Calculated properties

Formula & Symmetry & System & Method & Remark & Result \\
\hline
CaMg4Rh & Pmma & neutral Ca-on-Rh antisite, 48-atom cell & PBEsol & - & density of states within about 0.4 eV of the Fermi level 0.560 states/eV per atom \\
Ba2Pt4Ga3Sn & P-4m2 & - & OFR2 & - & density of states within about 0.4 eV of the Fermi level 0.487 states/eV per atom \\
ordered Y4Ge2.5Sn0.5 & I-4 & Sb(Ge) center (site 1 of 2), sublattice concentration 1/10 & vdW-DF2 & - & density of states within about 0.4 eV of the Fermi level 0.614 states/eV per atom \\
Nb5Ge & Cmmm & V(Nb)^{×} center (site 2 of 3), 24-atom supercell & vdW-DF3-opt1 & - & density of states within about 0.4 eV of the Fermi level 0.950 states/eV per atom \\
HfZrMoN3 & P-6m2 & V(Mo)^{×} center, 48-atom supercell & HSE06 & - & density of states within about 0.4 eV of the Fermi level 0.380 states/eV per atom \\
La6CO5 & C2/m & neutral O vacancy (site 3 of 3), 36-atom cell & optB88-vdW & - & density of states within about 0.4 eV of the Fermi level 0.458 states/eV per atom \\
yttrium tetraboride (YB4) & P4/mbm & - & HSE12s & - & density of states within about 0.4 eV of the Fermi level 0.093 states/eV per atom \\
Ni8In2Bi & P4/mmm & Ni(In)^{×} center, 44-atom supercell & PBEsol & - & density of states within about 0.4 eV of the Fermi level 1.086 states/eV per atom; spin polarisation near the Fermi level -14.94 %; net spin moment of the cell 4.057 μB; largest spin moment on one atom 0.599 μB \\
La3Ag2Al7 & R-3m & - & r²SCAN+D4 & - & density of states within about 0.4 eV of the Fermi level 0.376 states/eV per atom \\
Mg3Y3PdCuGa & P-6 & Cd(Cu) center, with 25% cadmium & PBEsol & - & density of states within about 0.4 eV of the Fermi level 0.706 states/eV per atom \\
D019 Ti3In & P63/mmc & Al substituting for Ti, 1 in 18 & OFR2 & - & density of states within about 0.4 eV of the Fermi level 1.190 states/eV per atom \\
Mg4IrNiIn2 & P-6m2 & Ag(Mg) center (next to 3 In, 3 Ir, 4 Mg and 1 Ni), sublattice concentration 1/16 & PBEsol & - & density of states within about 0.4 eV of the Fermi level 0.462 states/eV per atom \\
MgScPd6 & P4/mmm & - & r²SCAN+rVV10 & - & density of states within about 0.4 eV of the Fermi level 0.770 states/eV per atom \\
δ-Al3Ni2 & P-3m1 & Ge substituting for Ni, 1 in 12 & vdW-DF3-opt2 & - & density of states within about 0.4 eV of the Fermi level 0.227 states/eV per atom \\
RhPd2Cu9 & P4/mmm & Pt substituting for Pd, 1 in 8 & SG4 & - & density of states within about 0.4 eV of the Fermi level 0.613 states/eV per atom \\
TiW & R3 & Ta(W) center (12-fold site), sublattice concentration 1/16 & PBEsol & - & density of states within about 0.4 eV of the Fermi level 1.085 states/eV per atom \\
BaPtIrGe2 & I-4m2 & neutral Ge vacancy, 25-atom cell & r2SCAN & - & density of states within about 0.4 eV of the Fermi level 0.325 states/eV per atom \\
La8As3PS4 & R-3m & - & HSE06 & - & density of states within about 0.4 eV of the Fermi level 0.313 states/eV per atom \\
La2Co4Ge3As & P4mm & As(i)^{×} center, 30-atom supercell & r²SCAN+rVV10 & - & density of states within about 0.4 eV of the Fermi level 0.559 states/eV per atom; spin polarisation near the Fermi level -10.36 %; net spin moment of the cell 10.14 μB; largest spin moment on one atom 1.060 μB \\
Ti2Pt9Ge & P4/mmm & V(Pt)^{×} center (site 1 of 4), 24-atom supercell & HSE06 & doubtful: the average over energy may be far from the value at the Fermi level itself, and can even change the other way & density of states within about 0.4 eV of the Fermi level 0.287 states/eV per atom \\
Ba5Al5Sn & P-6m2 & - & r²SCAN+SOC & doubtful & density of states within about 0.4 eV of the Fermi level 0.373 states/eV per atom \\
YbMgSi & Pnma & Ag substituting for Mg, 1 in 8 & HSE06 & - & density of states within about 0.4 eV of the Fermi level 0.313 states/eV per atom \\
TiNb2Sb & P4_2/mmc & Sb(Ti)^{×} center, 32-atom supercell & HSE06 & - & density of states within about 0.4 eV of the Fermi level 0.628 states/eV per atom \\
SnGe11 & Pm & Al(Ge) center (site 1 of 11), sublattice concentration 1/44 & r²SCAN+SOC & - & density of states within about 0.4 eV of the Fermi level 0.104 states/eV per atom \\